Computed values

At the GFN1-xTB (tight binding) level, Pb4SSe3 (P4/mmm) (uniaxial [001] strain of -1.5%) shows a lowest Γ-point phonon frequency excluding acoustic modes (imaginary reported as negative) of -93.44 cm^-1.
At the GGA-PBEsol level, Al4As2PSb (Pmm2) (+3% (001) biaxial strain, out-of-plane dimension fixed) shows a lowest Γ-point phonon frequency excluding acoustic modes (imaginary reported as negative) of 72.00 cm^-1.
At the MACE-MPA-0 (machine-learned potential) level, RhIr3O8 (Cmmm) shows a lowest Γ-point phonon frequency excluding acoustic modes (imaginary reported as negative) of 122.7 cm^-1.
At the r²SCAN level, Cr2CsP2 (I4/mmm) shows a lowest Γ-point phonon frequency excluding acoustic modes (imaginary reported as negative) of 60.29 cm^-1.
At the PET-OMat-S (machine-learned potential) level, Cr2Te4Zn (Fd-3m) shows a lowest Γ-point phonon frequency excluding acoustic modes (imaginary reported as negative) of 64.06 cm^-1.
At the LDA level, zinc blende GaN (uniaxial [001] strain of +2.4%) shows a lowest Γ-point phonon frequency excluding acoustic modes (imaginary reported as negative) of 542.6 cm^-1.
At the PET-MAD-S 1.6 (machine-learned potential) level, In2LiPt (Fm-3m) shows a lowest Γ-point phonon frequency excluding acoustic modes (imaginary reported as negative) of 107.1 cm^-1.
According to GGA-PBE, GaInN2 (P3m1) (+2% (0001) biaxial strain, out-of-plane dimension fixed) has a lowest Γ-point phonon frequency excluding acoustic modes (imaginary reported as negative) of 108.6 cm^-1.
According to PET-MAD-S 1.6 (machine-learned potential), CGe2Si (Pmm2) (uniaxial [010] strain of -1%) (remark: doubtful: it relaxed to a cell whose proportions differ from the given one's by over 8%) has a lowest Γ-point phonon frequency excluding acoustic modes (imaginary reported as negative) of 145.8 cm^-1.
According to GGA-PBEsol, CGaSc3 (Pm-3m) has a lowest Γ-point phonon frequency excluding acoustic modes (imaginary reported as negative) of 134.6 cm^-1.
According to PET-OMAD-S (machine-learned potential), AsLiMg (Pnma) has a lowest Γ-point phonon frequency excluding acoustic modes (imaginary reported as negative) of 90.26 cm^-1.
According to SevenNet-0 (machine-learned potential), delafossite CuRhO2 (R-3m) (+3% biaxial strain in the (0001) plane) has a lowest Γ-point phonon frequency excluding acoustic modes (imaginary reported as negative) of 94.91 cm^-1.